Simulation summary

- rhombohedral Mg3Ag2Al7 in R-3m, Ge_Al defect (7-fold site), 1 of 28 replaced: DFT-PBEsol (remark: doubtful) density of states within about 0.4 eV of the Fermi level 0.340 states/eV per atom
- FeCoPtNi in R3m, (11-20) surface, 5.2 Å film: DFT-r2SCAN surface energy 2.1 J/m2
- tetragonal Y2AgGa9 in P4/mmm, neutral V_Y defect, 24-atom supercell: DFT-HSE06 density of states within about 0.4 eV of the Fermi level 0.311 states/eV per atom
- cubic BaPdGa in P213: SevenNet-0 (machine-learned potential) longitudinal speed of sound in a polycrystal 2.910 km/s, transverse speed of sound in a polycrystal 1.006 km/s, elastic Debye temperature 112.6 K
- tetragonal La5Ag2Sn in I4/mcm, neutral V_Sn defect, 32-atom supercell: DFT-r2SCAN density of states within about 0.4 eV of the Fermi level 1.172 states/eV per atom
- G-phase Ti6Ni7Al16: PET-OMat-S (machine-learned potential) formation energy -0.6 eV/atom
- VPt2Se4Te2 in C2/m, I substituting for Te, 1 in 6: PBEsol+DMFT largest lasting moment of a d shell in the paramagnet 2.310 μB, largest instantaneous moment of a d shell 2.652 μB
- hexagonal Li2ZnSi in P63/mmc, (0001)-oriented surface, 12.2 Å thin film: DFT-r2SCAN surface energy 0.4 J/m2
- triclinic HgI2Cl in P1, Te_I defect (site 3 of 4), 1 of 16 replaced: N12 calculated gap between filled and empty levels 0.386 eV
- tetragonal Y4AgIn in P4/mmm, (110)-oriented surface, 7.5 Å thin film: PET-OMat-S (machine-learned potential) surface energy 0.8 J/m2
- orthorhombic Nb8Al in Fmmm, Zr_Nb defect (next to 2 Al and 12 Nb), 12.5% Zr-doped: rev-vdW-DF2 density of states within about 0.4 eV of the Fermi level 1.123 states/eV per atom
- monoclinic Ir2Co in C2/m, (100)-oriented surface, 9.3 Å thin film: SOGGA density of states within about 0.2 eV of the Fermi level 1.432 states/eV per atom, spin polarisation near the Fermi level -13.83 %, largest spin moment on one atom 1.621 μB
- monoclinic CdSn3Zn2O6 in Pm, Cl_O defect (site 3 of 6), 1 of 12 replaced: r²SCAN+D3(BJ) change in volume per atom 4.588 %
- tetragonal Rb2VCl5Br in I4mm: r²SCAN+D3(BJ) spin polarisation near the Fermi level 99.24 %
- tetragonal ordered BaMg0.75Zn0.25 in P4/mmm, Ga_Zn defect, 1 of 4 replaced: DFT-PBEsol substitution energy -0.5 eV
- monoclinic Ge3Sb2Se3Te3 in Cm, Cu_Ge defect (site 2 of 3), 1 of 9 replaced: r²SCAN+rVV10 lattice constant a 7.015 Å, lattice constant b 4.048 Å, lattice constant c 20.88 Å, mean distance from the doped site to its 3 nearest neighbours 2.406 Å, change in volume per atom -1.051 %